Simulation summary

At the PBEsol level, the band of the Si-O stretch of OH bonded to Si (mixed with the bend of OH bonded to Si; motion of the slab's own bonds; the higher in wavenumber of 2 such; 2 modes per cell) at the reacting site before the step O-H* + Hf(MeCp)2Me(OMe) → O-Hf(MeCp)2Me* + MeOH on Q³ α-cristobalite SiO2(101) surface (4.9 SiOH nm⁻²) (in-plane cell area of 1.6 nm²) (remark: not checked against measurements; rough, from few k-points) shows an infrared band strength per cell, summed over the two in-plane axes of 140 km/mol.